Computed values

| Compound | Symmetry | Functional | Density of states within about 0.4 eV of the Fermi level [states/eV per atom] |
|---|---|---|---|
| Mg2LaSi2 | P4/mmm | GGA-PBEsol | 0.345 |